[DFT-HSE06] NaRhS2 (P-3m1): theoretical energy band gap = 2.11 eV
[HSEsol] triclinic ordered Cs0.5Rb0.5Se3 (P1): theoretical energy band gap = 1.91 eV
[HSE03] tetragonal Si1 U3 (I4/mcm), (101)-oriented surface, 7.3 Å thick film: theoretical energy band gap = 0.00 eV; vs measured: bulk Si1 U3 (I4/mcm): band gap = 0 eV (metallic, no gap)
[r2SCAN+D3(BJ)-ATM] orthorhombic Bi1 In1 O4 (Cmmm), (010)-oriented surface, 10.6 Å thick film: theoretical energy band gap = 0.51 eV
[r2SCAN+rVV10] rhombohedral Br2 Pb2 Se1 (R-3m): theoretical energy band gap = 1.71 eV
[DFT-PBEsol] tetragonal Nb1 Pd4 (I4/m): theoretical energy band gap = 0.00 eV
[DFT-PBEsol] Sc3Zn4Al2 (C2/m), (010) surface, 6.5 Å film: theoretical energy band gap = 0.00 eV
[DFT-HSE06] MnCo3Al4 (P4/mmm): theoretical energy band gap = 0.00 eV
[DFT-r2SCAN] monoclinic Hg1 S2 Se2 Te1 Zn4 (Pm): theoretical energy band gap = 0.00 eV
[HSEsol] orthorhombic ordered Ba0.5Ca0.5O (Pnma), (010)-oriented surface, 7.3 Å thick film: theoretical energy band gap = 2.63 eV
[DFT-HSE06] monoclinic Fe4 Ge3 La4 Si5 (Cm): theoretical energy band gap = 0.00 eV
[DFT-r2SCAN] monoclinic Pt2 Rh2 Ti3 (C2/m), (001)-oriented surface, 18.8 Å thick film: theoretical energy band gap = 0.00 eV
[DFT-HSE06] Zr8Cu (I4/mmm), (100) surface, 14.2 Å film: theoretical energy band gap = 0.00 eV
[HSE06+D3] triclinic F2 O3 Te2 (P-1): theoretical energy band gap = 4.81 eV
[DFT-HSE06] tetragonal As4 Be1 Mg1 Si2 (I-4): theoretical energy band gap = 1.80 eV
[SCAN+rVV10] monoclinic Bi1 Se4 Tl5 (C2/m), (010)-oriented surface, 8.6 Å thick film: theoretical energy band gap = 1.20 eV
[HSE06+D3] monoclinic Pt3 S8 Sn1 (P2/m), two-dimensional (2D) nanosheet, 1-layer: theoretical energy band gap = 2.36 eV
[DFT-PBEsol] tetragonal Mn1 Sn1 Te4 Tl2 (I-42m), (100)-oriented surface, 4.2 Å thick film (remark: not the ground state; doubtful: the gap is so narrow that the bands may be crossed or inverted): theoretical energy band gap = 0.11 eV
[vdW-DF3-opt2] IrPd5 (P-6m2): theoretical energy band gap = 0.00 eV
[DFT-HSE06] orthorhombic As1 S1 Zr1 (Immm), (100)-oriented surface, 5.4 Å thick film: theoretical energy band gap = 0.00 eV
[DFT-PBEsol] cubic Ca2 Hg1 Sn1 (Fm-3m), (110)-oriented surface, 13.3 Å thick film: theoretical energy band gap = 0.00 eV
[DFT-HSE06] triclinic Ag1 Cu3 S2 Se4 Si2 (P1): theoretical energy band gap = 1.90 eV
[DFT-r2SCAN] rhombohedral Ni1 O6 Y2 Zn1 (R-3): theoretical energy band gap = 1.62 eV
[DFT-HSE06] tetragonal Ag2 Ni1 Zn5 (I4/mmm), (100)-oriented surface, 8.0 Å thick film: theoretical energy band gap = 0.00 eV
[r2SCAN+SOC] YRh2Sn (I4/mmm), (100) surface, 11.1 Å film: theoretical energy band gap = 0.00 eV
[HISS] Zr2Fe3Si (P63/mmc): theoretical energy band gap = 0.00 eV
[DFT-HSE06] orthorhombic Co2 Ge1 (Pnma), (100)-oriented surface, 9.9 Å thick film: theoretical energy band gap = 0.00 eV; vs measured: bulk Co2 Ge1 (hexagonal, P63/mmc): band gap = 0 eV (metallic, no gap)
[DFT-HSE06] AgBC4N4 (P-43m): theoretical energy band gap = 6.07 eV
[DFT-HSE06] orthorhombic Be1 S1 Se2 Zn2 (Imm2): theoretical energy band gap = 3.13 eV
[HSE12] trigonal Al3 Pt2 (P-3m1): theoretical energy band gap = 0.00 eV
[HSE03] Ni2Si (P-62m), (10-10) surface, 5.5 Å film: theoretical energy band gap = 0.00 eV; vs measured: bulk Ni2Si (Pnma): band gap = 0 eV (metallic, no gap)
[r2SCAN+D3(BJ)] rhombohedral Br6 Cu2 Te1 (R-3): theoretical energy band gap = 1.43 eV